According to DFT (r2SCAN), monoclinic Co₃ScP₂ in C2/m has a magnetic moment of 0.01 μB per atom.
At the r2SCAN+U level, monoclinic VZrO₄ in P2₁/c shows a magnetic moment of 0.00 μB per atom.
At the r2SCAN+U+rVV10 level, TlAgMnCl6 in P312 shows a magnetic moment of 0.00 μB per atom.
According to r2SCAN+rVV10, Ba5As2PO in Cmc21 has a magnetic moment of 0.00 μB per atom.
According to r2SCAN+U, orthorhombic TiCoNa₂F₈ in Cmmm has a magnetic moment of 0.00 μB per atom.
At the DFT (r2SCAN) level, CrNi9Zn2 in P4/mmm shows a magnetic moment of 0.08 μB per atom.
According to r2SCAN+rVV10, rhombohedral MnLa₇Cl₁₂ in R3̄ has a magnetic moment of 0.00 μB per atom.
At the DFT (r2SCAN) level, Ti6AlGe3 in Cmcm shows a magnetic moment of 0.00 μB per atom.